BH* on Pt(111), lateral cell area: 1.29 nm² | optB88-vdW//rev-vdW-DF2 (remark: the surface itself rearranges) | mean formation energy per adsorbate (17.1 per nm², against BH3(g) and H2(g)): -1.37 eV
amorphous gallium-zinc oxide (1:5 Ga:Zn), Ga atom (with a share of the trapped electrons; neighbours O at 1.89, 1.90 and 1.96 Å; nearest metal Zn at 2.52 Å; 1.57 Å from the defect) at an O vacancy (charge 0; the missing O was bonded to 1 Ga and 2 Zn; nearest metals Ga at 1.6 Å, Zn at 1.7 Å, Zn at 2.4 Å, Zn at 2.8 Å and Zn at 2.8 Å) | LAK ΔSCF on r²SCAN geometries (remark: not checked against measurements; a learned potential made the glass) | core-level Ga 2p binding-energy shift (relative to its element's mean in the defect-free film): -0.80 eV
step NH* + O* → OH* + N* on the (111) facet of Ir | harmonic transition-state theory on rev-vdW-DF2 (remark: this method missed its lab check on barriers) | log10 of the forward rate constant in s⁻¹ (200 °C, per site at unit coverages): -2.1 | log10 of the forward rate constant in s⁻¹ (300 °C, per site at unit coverages): 0.6 | log10 of the forward rate constant in s⁻¹ (400 °C, per site at unit coverages): 2.5 | log10 of the backward rate constant in s⁻¹ (300 °C, per site at unit coverages): 4.2
CH3N(CH)CH3(ads) on Rh(111) | RPBE//rev-vdW-DF2 (remark: the same calculation in rev-vdW-DF2 missed its lab check) | formation energy (against CH4(g), NH3(g) and H2(g)): 3.71 eV
polar orthorhombic (Pca21) ZrO2 with Sr on 6.25% of the cation sites and compensating vacancies on 3.12% of the O sites, stress-free, one quasi-random Zr30Sr2O62 cell, single domain, axis 1 the long one and 3 along the polarization as counted from fluorite | r2SCAN (remark: not checked against measurements) | piezoelectric constant e33: -1.37 C/m² | piezoelectric constant e31: -1.45 C/m² | piezoelectric constant e32: -2.10 C/m² | piezoelectric constant e15: -0.41 C/m² | piezoelectric constant e24: 0.56 C/m²
polar orthorhombic (Pca21) HfO2 with Sr on 3.12% of the cation sites and compensating vacancies on 1.56% of the O sites, (111) film at -2% biaxial strain, one quasi-random Hf31SrO63 cell, uniform polarization reversal with oxygen crossing the cation planes, through Pbcm | LDA (remark: not checked against measurements) | switching barrier: 140.4 meV per formula unit | energy of the reversed state relative to the start, with the dopants left in place: -1.6 meV per formula unit | spontaneous polarization (half the charge switched along c): 63.6 μC/cm²
InGaZnO4 in P2/m, no. 10, Vac_O-Si_Ga pair, cation-ordered structure, O site coordinated by 2 Ga + 2 Zn, average distance 1.99 Å, total magnetic moment 1 μB for q = +2 and 0 μB for q = +1, metastable configuration for q = +2 | r2SCAN (remark: one charge is never the lowest (negative U); the pair isn't bound at some charges; this method missed its lab check) | transition level above valence band (+2/+1): 0.70 eV | transition level below conduction band (+2/+1): 1.10 eV
transition state for gas-phase ligand exchange between SiF4 and SiH3N(CH3)2 to give SiF3N(CH3)2 and SiH3F, on the singlet potential energy surface | ωB97X-D3(BJ) | Si-F distance (breaking bond): 1.98 Å | Si-F Mayer bond order (breaking bond): 0.46 | Si-N distance (breaking bond): 2.01 Å | Si-N Mayer bond order (breaking bond): 0.60 | Si-N distance (forming bond): 1.79 Å | Si-N Mayer bond order (forming bond): 0.88
β-Si3N4, Ti_i, charge +1, spin 3/2, about S6 symmetry, nucleus: Si with 4 N at 1.73 to 1.74 Å, 5.75 Å from the atom with the most spin, mean of 6 alike | DD-PBE0 on HSE06 geometries (remark: the isotropic part lacks core polarization) | isotropic ²⁹Si hyperfine coupling a: -0.34 MHz | axial ²⁹Si hyperfine coupling b (A∥ = a + 2b): -0.10 MHz
gas-phase reaction Ge(CH2tBu)Cl3 → GeCl3 + CH2tBu | ωB97M-V//PBE0-D3(BJ) | bond dissociation enthalpy at 298 K: 319.7 kJ/mol | Gibbs energy of reaction at 298 K and 1 bar: 260 kJ/mol | Gibbs energy of reaction at 500 K and 1 bar: 218 kJ/mol | Gibbs energy of reaction at 700 K and 1 bar: 176 kJ/mol
gaseous Ti(NEtMe)⁺, triplet, rearranged, cation of: (ethylmethylamido)titanium | ωB97X-D3(BJ) | zero-point energy: 3.025 eV
vacuum-separated HfO2 (111) slab containing 2 cation planes and constructed from the nonpolar orthorhombic structure (space group Pbcn), indices based on a 4.9 × 5.7 × 5.2 Å unit cell, bare surfaces | PBEsol on r²SCAN+rVV10 geometries (remark: not checked against measurements) | surface energy (mean of both faces): 1.3 J/m² | energy relative to the bulk monoclinic (P21/c) phase: 1143.3 meV per cation | energy of the crystal that it was cut from relative to the bulk monoclinic (P21/c) phase: 133.1 meV per cation | magnitude of the difference between its faces' vacuum levels: 0.00 eV
TaC in Fm-3m, no. 225, Ge impurity, chemical potentials bounded by the elemental phases or spontaneous vacancy formation, competing compounds not considered | RPBE on r²SCAN geometries (remark: the same calculation in r2SCAN missed its lab check) | equilibrium activation energy of diffusion by C vacancies, from its most stable site (Ta-rich): 3.92 eV | equilibrium activation energy of diffusion by C vacancies, from its most stable site (C-rich): 5.17 eV
amorphous In-Ga-Zn oxide (In:Ga:Zn = 2:1:1), In atom (neighbours O at 2.04, 2.11, 2.13 and 2.13 Å; H at 1.86 Å; nearest metal In at 3.27 Å; 1.86 Å from the defect) at interstitial H (charge 0; as H on metal; nearest metals In at 1.9 Å, Ga at 2.5 Å, In at 3.0 Å, Zn at 3.2 Å and In at 3.3 Å) | r2SCAN (remark: a learned potential made the glass; the structure isn't a minimum in HSE06; this method's Ga and In couplings were 30 to 70% too small in two measured radicals; the isotropic part lacks core polarization; this form is never the stable one in HSE06) | isotropic ¹¹⁵In hyperfine coupling: -559 MHz | principal ¹¹⁵In hyperfine value (smallest in size): -507 MHz | principal ¹¹⁵In hyperfine value (middle in size): -576 MHz | principal ¹¹⁵In hyperfine value (largest in size): -593 MHz
reaction Ru(dmpd)2* + O* → Ru(CH3C(CH)CHC(CH2)CH3)(dmpd)* + OH* on Ru(10-15), dmpd: 2,4-dimethylpentadienyl | optB88-vdW//rev-vdW-DF2 (remark: this method puts whole depositions too far uphill) | reaction energy (each species adsorbed separately): -1.17 eV
gaseous InBrI, name: bromoiodoindium | PBE0-D3(BJ)//ωB97X-D3(BJ) (remark: not checked against measurements; probably a little low, as the bonds to iodine come out too short) | vertical electron affinity: 2.56 eV | anion vertical detachment energy: 3.42 eV
isolated neutral Mn–Ge atom pair, for the lowest-energy unrestricted determinant found | scalar-relativistic CCSD(T) (remark: less sure, as one determinant describes the pair poorly; unlike r2SCAN's) | net number of unpaired spins (1.4 Å apart): 3
gaseous BiF5, name: bismuth pentafluoride | ωB97X-D3(BJ) | zero-point energy: 0.271 eV | lowest harmonic wavenumber: 80 cm-1 | highest harmonic wavenumber: 644 cm-1
release of one mole of MoCl5 gas from 1/2 mol of crystalline Mo2Cl10, molecular crystal, space group Pnma, Z = 4 | PBE0-D4//rev-vdW-DF2 (remark: the same calculation in rev-vdW-DF2 missed its lab check on differences between like compounds; the crystal's electronic state is unsure) | static sublimation energy (no vibrations): 85.7 kJ/mol | sublimation enthalpy at 298 K: 80.9 kJ/mol
electron-induced loss of a singly charged iodine cation from gas-phase SnF2I leaving neutral SnF2 and 2 free electrons | ωB97M-V//ωB97X-D3(BJ) (remark: not checked against measurements) | thermochemical threshold energy at 0 K: 10.77 eV
MeOH adsorbed on hydroxylated monoclinic ZrO2(-111), with 4.5 bridging OH per nm², coverage 0.75 × 10¹⁴ cm⁻², molecular state | RPA@PBEsol//r²SCAN+rVV10 (remark: not checked against measurements; a bond of the surface opens) | adsorption energy (negative if bound): -1.16 eV
HCl-mediated splitting of the Sn–O bond in the Sn(OH)3-OSi(OH)3 cluster model of tin silicate in aqueous media, 3 additional explicit water molecules, 1 M preassociated etchant, incoming ligand binds to the metal first | ωB97M-V/C-PCM//B3LYP-D4 (remark: this method missed its lab check; includes the metal's uptake of water; the metal may hold too few waters; forms with a further bridge, which can be much lower, were left out) | Gibbs energy of the product complex relative to the separated reactants (25 °C): -79.8 kJ/mol
a-SiO2 (4.1 OH/nm²), reaction O-H* + Ru(PhEt)(Et-chd) → O-Ru(PhEt)(Et-chd·H)* (Ru(PhEt)(Et-chd) = (1-ethyl-1,4-cyclohexadiene)(ethylbenzene)ruthenium) at a full inhibitor layer of trimethoxy(propyl)silane (bound by Si(nPr)(OMe)3 + H* → SiC5H13O2* + CH4O; 2.8 per nm²), supercell area 1.45 nm², p_gas = 10 Pa | transition-state theory on HSE06-D3(BJ)//r²SCAN+rVV10 (remark: not checked against measurements; a structure isn't fully relaxed; crowded by its periodic images; from a constrained structure, not a true saddle; one patch of a glass that a learned potential made; the final products' energy is unknown; the slab has a lower form; with estimated vibrations) | log10 of the net rate per site in s⁻¹, ignoring competing reactions (150 °C): -71.2 | log10 of the net rate per site in s⁻¹, ignoring competing reactions (250 °C): -58.0 | log10 of the net rate per site in s⁻¹, ignoring competing reactions (350 °C): -49.1
AlN(10-10), with one NH2 on each top Al and one H on each top N, band of the rock of CH2 bonded to C and N (mixed with the rock of CH3 bonded to C; the lower in wavenumber of 2 such; one mode per cell) at the reacting site after the step N-H* + Hf(NEtMe)4 → N-Hf(NEtMe)3* + HNEtMe, 0.9 nm² cell | PBEsol (remark: not checked against measurements; the product may have lower forms) | infrared intensity (per cell, field normal to the surface): 5.6 km/mol
SiN adsorbed on Si-terminated PtSi(011) (axes b < a < c) | optB88-vdW//rev-vdW-DF2 (remark: the same calculation in rev-vdW-DF2 missed its lab check) | formation energy (against NH3(g), SiH4(g) and H2(g)): 0.48 eV
transition state for diffusion of H into the Si-terminated MnP-type RhSi(011) surface, axes b < a < c, 1.3 H atoms/nm², between its most stable site on the surface and that up to 2.15 Å deep | rev-vdW-DF2 | largest displacement of a host atom: 0.19 Å | strain energy of the host lattice: 0.15 eV
Ga2O3 in C2/m, β-gallia-type structure, axes b < c < a, β = 104°, in tension along [101], other stresses relaxed | HSE06 on r²SCAN geometries (remark: on a coarse k-mesh that may miss the band edges) | band gap (at r2SCAN's highest stress): 3.63 eV
isolated neutral N–Ne atom pair, lowest potential curve found, separated-atom asymptote set to zero | scalar-relativistic CCSD(T) (remark: not checked against measurements) | interaction energy (1.3 Å apart): 6.218 eV | interaction energy (1.4 Å apart): 5.097 eV | interaction energy (1.5 Å apart): 4.219 eV | interaction energy (1.6 Å apart): 2.904 eV | interaction energy (1.8 Å apart): 1.352 eV | interaction energy (2 Å apart): 0.614 eV
amorphous gallium-zinc oxide (5:1 Ga:Zn), Ga atom (neighbours O at 1.79, 1.84, 1.89 and 1.92 Å; nearest metal Ga at 3.01 Å; 4.45 Å from the defect) at an O vacancy holding one H (charge 0; as H on metal; the missing O was bonded to 3 Ga; nearest metals Ga at 1.7 Å, Ga at 1.8 Å, Ga at 2.4 Å, Ga at 3.4 Å and Ga at 3.7 Å) | r2SCAN (remark: not checked against measurements; a learned potential made the glass; this method's Ga and In couplings were 30 to 70% too small in two measured radicals; the isotropic part lacks core polarization; this form is never the stable one in HSE06) | isotropic ⁶⁹Ga hyperfine coupling: 21.4 MHz | principal ⁶⁹Ga hyperfine value (smallest in size): 19.4 MHz | principal ⁶⁹Ga hyperfine value (middle in size): 19.8 MHz | principal ⁶⁹Ga hyperfine value (largest in size): 24.9 MHz
reaction 2 AlH3(N(CH3)3)(g) + MoI4(g) → Mo(s) + 2 AlHI2(g) + 2 N(CH3)3(g) + 2 H2(g) | rev-vdW-DF2 (remark: this method missed its lab check, putting depositions too far uphill) | electronic reaction energy: -1.87 eV | reaction free energy with each gas at 1 bar (200 °C): -3.93 eV | reaction free energy with each gas at 1 bar (300 °C): -4.32 eV | reaction free energy with each gas at 1 bar (400 °C): -4.71 eV
ZrN in Fm-3m, no. 225, free-standing (100) nanofilm (thickness 0.92 nm), number of atomic layers: 4, T: 300 K, transport axis: [001] | PBEsol + non-self-consistent spin-orbit coupling on rescaled r²SCAN geometries (remark: not checked against measurements) | ballistic conductance per width (Fermi level shifted by -0.2 eV): 9.95 G₀/nm | ballistic conductance per width (Fermi level shifted by -0.1 eV): 10.9 G₀/nm | ballistic conductance per width (Fermi level shifted by +0.1 eV): 11.9 G₀/nm | ballistic conductance per width (Fermi level shifted by +0.2 eV): 12.4 G₀/nm
reactant adduct in the vapor-phase protolysis step Ga(CH3)3 + N2H4 → Ga(NH2NH)(CH3)2 + CH4, 2S+1 = 1 | ωB97M-V//ωB97X-D3(BJ) (remark: not checked against measurements) | enthalpy at 298 K relative to the separated reactants: -75.8 kJ/mol